## Mg2SeBr2 (P-3m1)
PET-OMAD-S+D3(BJ) (machine-learned potential) results
formation energy: -1.58 eV per atom

## tetragonal ordered Ba0.5Sr0.5F2 (P4/mmm, #123), (1+1) SL
DFT (r2SCAN) results
formation energy: -4.22 eV per atom